Computed values

When a surface Al atom (bonded to 6 O; 0.7 Å below the adsorbate-free surface's top heavy atom) beside the adsorbed product of the step SiMe2(NMe2)2 → SiMe2(NMe2)* + NMe2* on pristine (0001) facet of α-phase Al₂O₃ (surface coverage 0.73 nm⁻²) is calculated with PBEsol ΔSCF on r²SCAN+rVV10 geometries (remark: its lab check passed, but had no case like this; the product may have lower forms), the core-level Al 2p3/2 binding-energy shift (relative to the substrate's own line) is 0.18 eV.

When a surface Al atom (bonded to 6 Ni and 2 Al, and to N of the adsorbate; 0.2 Å above the adsorbate-free surface's top heavy atom) beside intact adsorbed N2H4 on pristine NiAl(110) (surface coverage 1.08 nm⁻²) is calculated with PBEsol ΔSCF on r²SCAN+rVV10 geometries (remark: its lab check passed, but had no case like this), the core-level Al 2p3/2 binding-energy shift (relative to the substrate's own line) is 0.24 eV.